compound  case  functional  remark  ²⁵Mg isotropic hyperfine coupling constant [MHz]  axial component b of the ²⁵Mg hyperfine tensor (A∥ = A_iso + 2b) [MHz]
periclase (magnesium monoxide)  Ga_Mg-H_i associate, charge -1, spin 1/2, about C3v symmetry, nucleus: Mg with 6 O at 2.01 to 2.12 Å, 4.29 Å from the atom with the most spin, mean of 3 alike  DD-PBE0 on HSE06 geometries  this charge is never the stable one; the isotropic part lacks core polarization  -6.73  -0.41